{"formula": "Sr3RuC4", "sg": "C2/m", "xc": "r2SCAN", "density of states within about 0.2 eV of the Fermi level [states/eV per atom]": 0.135}
{"formula": "cubic RhAuCuZn", "sg": "F-43m, #216", "xc": "PBEsol", "density of states within about 0.2 eV of the Fermi level [states/eV per atom]": 0.215, "mean Fermi velocity [10⁵ m/s]": 8.133, "shear modulus (Hill average) [GPa]": 56.08, "Young's modulus (Hill average) [GPa]": 153.1, "elastic constant C11 [GPa]": 216.8, "elastic constant C12 [GPa]": 173.9}
{"formula": "Ca2Ir2InSn3", "sg": "Cm", "case": "(010) surface, 4.3 Å film", "xc": "LDA", "density of states within about 0.2 eV of the Fermi level [states/eV per atom]": 0.586}
{"formula": "orthorhombic AgZn4(110)", "sg": "Immm, #71", "case": "9.2 Å film", "xc": "PBEsol", "density of states within about 0.2 eV of the Fermi level [states/eV per atom]": 0.298}
{"formula": "tetragonal Mg5Sc3", "sg": "I4/mmm, #139", "xc": "MVS", "density of states within about 0.2 eV of the Fermi level [states/eV per atom]": 0.730}
{"formula": "tetragonal Ta5Rh(110)", "sg": "P4/mmm, #123", "case": "9.2 Å film", "xc": "MS-B86bl", "density of states within about 0.2 eV of the Fermi level [states/eV per atom]": 1.004}
{"formula": "Pd6Cu5Ge", "sg": "Cmmm", "case": "(010) surface, 12.6 Å film", "xc": "HSE06", "density of states within about 0.2 eV of the Fermi level [states/eV per atom]": 0.211}
{"formula": "tetragonal WGe2", "sg": "I4/mmm, #139", "xc": "PBEsol", "density of states within about 0.2 eV of the Fermi level [states/eV per atom]": 0.283, "mean Fermi velocity [10⁵ m/s]": 4.630}
{"formula": "rhombohedral FeCo3(11-20)", "sg": "R-3m, #166", "case": "4.9 Å film", "xc": "HISS", "density of states within about 0.2 eV of the Fermi level [states/eV per atom]": 0.134, "spin polarisation near the Fermi level [%]": 97.16, "largest spin moment on one atom [μB]": 3.383}
{"formula": "orthorhombic ordered Mg0.75Zn0.25Ga", "sg": "Immm, #71", "xc": "PBEsol", "density of states within about 0.2 eV of the Fermi level [states/eV per atom]": 0.364, "shear modulus (Hill average) [GPa]": 16.47, "Young's modulus (Hill average) [GPa]": 44.79, "Poisson's ratio (Hill average)": 0.360, "longitudinal speed of sound in a polycrystal [km/s]": 3.991, "transverse speed of sound in a polycrystal [km/s]": 1.867}
{"formula": "PdAgZn2", "sg": "P4/mmm", "case": "(110) surface, 6.0 Å film", "xc": "r2SCAN", "remark": "doubtful", "density of states within about 0.2 eV of the Fermi level [states/eV per atom]": 0.392}
{"formula": "monoclinic Cu3Al5(100)", "sg": "C2/m, #12", "case": "9.2 Å film", "xc": "MS-PBEl", "remark": "doubtful", "density of states within about 0.2 eV of the Fermi level [states/eV per atom]": 0.256}